DFT results

According to ωB97X-D3(BJ), gaseous MoH4 (name: molybdenum tetrahydride) has a Mo-H distance (center to ligand) of 1.687 Å, a smallest H-Mo-H angle of 109 degrees and a largest H-Mo-H angle of 110 degrees.

According to r²SCAN, wurtzite AlN with Yb on 8.33% of the cation sites (stress-free, one quasi-random Al44Yb4N48 cell, single domain) (remark: the same calculation in r2SCAN+rVV10 missed its lab check) has a piezoelectric constant d33 of 7.1 pm/V, a piezoelectric constant d31 of -2.9 pm/V, a piezoelectric constant d15 of -2.7 pm/V and a piezoelectric constant d33,f of a clamped film (along c) of 5.07 pm/V.

According to a collision-limit estimate on ωB97M-V//PBE0-D3(BJ), the gas-phase reaction PH2(iBu) → PH2 + iBu (remark: not checked against measurements) has a log10 of an upper bound on the high-pressure rate constant in s⁻¹ (200 °C) of -13.6, a log10 of an upper bound on the high-pressure rate constant in s⁻¹ (300 °C) of -7.9 and a log10 of an upper bound on the high-pressure rate constant in s⁻¹ (400 °C) of -3.9.

According to HSE06 on r2SCAN geometries, an In atom (neighbours O at 2.15, 2.15, 2.23, 2.24 and 2.32 Å; nearest metal Ga at 2.98 Å; 2.12 Å from the defect) with the most spin in its sphere at an O vacancy (charge +1; the missing O was bonded to 2 In and 2 Zn; nearest metals Zn at 1.7 Å, In at 2.1 Å, In at 2.2 Å, Zn at 2.9 Å and Zn at 3.4 Å) in In-Ga-Zn oxide (amorphous, 5:1:3 metal atomic ratio) (remark: a learned potential made the glass; the structure isn't a minimum in HSE06; it may ionize in a larger cell; this form is never the stable one in HSE06) has a net s spin on the atom (in its PAW sphere) of 0.057 electrons, a net p spin on the atom (in its PAW sphere) of 0.038 electrons and a net d spin on the atom (in its PAW sphere) of 0.010 electrons.